Calculated properties

gas-phase dissociative electron attachment e⁻ + Rh(thd)(CO) → Rh(CO) + thd⁻, thd: 2,2,6,6-tetramethyl-3,5-heptanedionato; PBE0-D3(BJ)//ωB97X-D3(BJ) (remark: not checked against measurements); thermochemical reaction threshold ΔE(0 K) 0.74 eV
CH$_3$⁺ + CCl$_3$ + 2e⁻ fragmentation channel of gas-phase CH$_3$CCl$_3$ under electron impact, parent molecule: 1,1,1-trichloroethane; CCSD(T)//ωB97X-D3(BJ); thermochemical reaction threshold ΔE(0 K) 13.49 eV